Simulation summary

We ran DFT (r2SCAN) on PtCuF4 (space group Immm, no. 71) (+3% strain along [100], no Poisson relaxation) and found that its net spin moment is 0.1 μB/atom.
We ran HSE06+D3(BJ) on C22H14N2O2S (space group C2/c) (+1.6% biaxial strain in the (100) plane) and found that its theoretical bandgap energy is 2.4 eV.
When VTa2Se4 (space group C2/m) is calculated with BEEF-vdW, the net spin moment is 0.3 μB/atom.
When orthorhombic distrontium silicide is calculated with MS2, the direction-averaged hole mass mh (harmonic mean) is 0.387 m_0.
We ran WC on V4Fe5Ge (space group P4/mmm, no. 123) and found that its heat of formation is -0.2 eV atom⁻¹.
We ran DFT (PBEsol) on HfV4C5 (space group R-3m, no. 166) and found that its mean atomic volume is 9 Å^3/atom.
When YCo (space group P63/mmc) (on the lattice of YRu) is calculated with rev-vdW-DF2+SOC, the density of states within about 0.2 eV of the Fermi energy is 0.686 states/eV per atom, the highest spin magnetic moment among all atomic sites is 0.885 Bohr magnetons and the maximum absolute local orbital moment is 0.034 Bohr magnetons.
When C5H8Cl8V2O5 (space group P21/c) is calculated with rVV10 (remark: without LO-TO splitting), the maximum zone-center phonon frequency (no LO-TO splitting) is 3125 cm⁻¹.
We ran PET-OMAD-S (machine-learned potential) on Sc5PdZn4 (space group P4/mmm) and found that its minimum optical phonon frequency ω_min at the Γ point (imaginary modes negative) is 64.80 cm⁻¹.
When TaNb3As2Sb2 (space group Cm, no. 8) is calculated with DFT (r2SCAN), the average distance from the Sb site to its 6 nearest neighbors is 2.804 Å.
When Y6CP2S3 (space group C2/m, no. 12) is calculated with MACE-MPA-0 (machine-learned potential), the mean atomic volume is 21 Å^3/atom.
When ZnAl2SnN4 (space group I-42m, no. 121) is calculated with DFT (r2SCAN), the direction-averaged hole mass mh (harmonic mean) is 0.494 m_0.